Q: What does HSE06 give for Mg3N2 (R-3c, #167)?
A: The lattice parameter along the a axis is 5.381 Å, the lattice parameter c is 14.24 Å, the calculated density is 2.816 g cm⁻³, the average nearest-neighbor distance ⟨dNN⟩ is 2.086 Å and the shortest interatomic distance d_min is 2.086 Å.
In experiments on Mg3N2 (Ia-3), the density is 2.7 g/cm³.

Q: What does rVV10 give for a neutral Ti-on-Hf antisite (next to 3 S and 3 Se) in Hf2Ti2SSe7 (P3m1) (36-atom cell)?
A: The electronic density of states near the Fermi level (within about 0.4 eV) is 0.351 states/eV per atom.

Q: What does HISS give for a nanosheet of HfNb2Se6 (C2/m, #12) (1L)?
A: The electronic density of states near the Fermi level (within about 0.2 eV) is 0.333 states/eV per atom.

Q: What does HSE06 give for an yttrium substitutional on zirconium in Zr4RhGe (I422, #97) (site fraction 1/16)?
A: The electronic density of states near the Fermi level (within about 0.4 eV) is 0.724 states/eV per atom.